DFT results

crystal; system; theory; remark; change in E_ads with respect to the pristine surface (positive = less strongly bound) [eV]
N2H4 on Ru(10-15) at an initial Cp coverage of 1.8 nm⁻²; supercell area of 1.69 nm²; RPBE//rev-vdW-DF2; "the same calculation in rev-vdW-DF2 missed its lab check on clean surfaces; the clean surface's cell may differ in width"; 0.56
HI adsorbed on Mo(110) precovered with 1.7 C6H6 per nm²; 1.75 nm² cell; optB88-vdW//rev-vdW-DF2; "the same calculation in rev-vdW-DF2 missed its lab check on clean surfaces; an adsorbed state may be short-lived; the clean surface's cell may differ in width"; -0.01
OH/Ir(111) with 3.1 acac nm⁻² preadsorbed; 1.61 nm² cell, acac: acetylacetonate; optB88-vdW//rev-vdW-DF2; "the same calculation in rev-vdW-DF2 missed its lab check on clean surfaces; the layer rearranges into a lower form than its reference; an adsorbed state may be short-lived; the layer has a lower arrangement that the search missed; the search may have missed a lower arrangement of the layer; the clean surface's cell may differ in width"; -0.02
PtCl2(CO)2 adsorbed on Si-terminated PtSi(011) (axes b < a < c) precovered with 3.8 CH3 per nm²; supercell area of 1.58 nm²; optB88-vdW//rev-vdW-DF2; "the same calculation in rev-vdW-DF2 missed its lab check on clean surfaces; the layer rearranges into a higher form than its reference, and a lower one may exist; an adsorbed state may be short-lived; it may split as it lands; a pose with a barely broken bond is lower"; 1.14